Calculated properties

| Crystal | System | Theory | Remark | Result |
|---|---|---|---|---|
| aqueous reaction H3PO4 + Ga(OH)2(NHGaCl2(H2O))(H2O) → P(O)(OH)2(OGaCl2(H2O)) + Ga(OH)2(NH2)(H2O) | 1 M undissociated species in pure water, implicit solvent only | PBE0-D3(BJ)/SMD//B3LYP-D4 | checked against only a few measurements | Gibbs free energy of reaction at 25 °C -27.1 kJ/mol |
| adsorbate-free W(110) | intact adsorbed hexafluorobutadiene, surface concentration Γ = 0.88 nm⁻² | r²SCAN on r²SCAN+rVV10 geometries | at best metastable, as a reacted form is lower | Φ (with adsorbate) 5.34 eV |